Ba2LiOsO6 (Fm-3m), +1.5% biaxial strain in the (111) plane / DFT (PBEsol) / DOS near EF (about ±0.2 eV) 0.514 states/eV per atom
Pb2TeO5 (C2/m) / LAK / ΔEf -1.34 eV/atom
orthorhombic TaZr3C2Ge2 (Cmm2) / DFT (PBEsol) / DOS near EF (about ±0.2 eV) 0.539 states/eV per atom
monoclinic Zr2TiSSe5 (Cm), -1% uniaxial strain along [010] / r2SCAN+D3(BJ) / strain energy 0.956 meV atom⁻¹ / uniaxial stress σ (positive in tension) -1.203 GPa
monoclinic ZrTi3Si2Ge2 (Pm) / MACE-MPA-0 (machine-learned potential) (remark: without LO-TO splitting) / top zone-centre optical mode 391 cm^-1
trigonal Cd5BeS3Se3 (P3m1) / DFT (r2SCAN) / hole effective mass mh* harmonically averaged over directions 0.403 m0 / G_Hill 16.68 GPa / Hill Young's modulus EH 45.66 GPa / elastic modulus C11 79.20 GPa / elastic modulus C12 45.20 GPa
tetragonal Mg4CuO5 (I4/m) / MACE-MPA-0 (machine-learned potential) / volume 9.6 Å3/atom
Sc2YAlO6 (R3) / MACE-MPA-0 (machine-learned potential) / ΔEf -3.50 eV/atom